Computed values

## c-boron nitride, Mg$_{B}$–Si$_{B}$ complex, charge +1, spin 1/2, about Cs symmetry, nucleus: B with 4 N at 1.55 to 1.57 Å, 2.7 Å from the atom with the most spin
HSE06 hybrid DFT results
remark: in a test radical the isotropic part was over 25% off the all-electron value
smallest-magnitude principal value of the ¹¹B hyperfine tensor: -2.98 MHz
intermediate-magnitude principal value of A(¹¹B): -4.58 MHz
¹¹B principal hyperfine component A$_{zz}$ (largest in magnitude): -5.42 MHz
core polarisation term of the ¹¹B isotropic HFCC: 0.51 MHz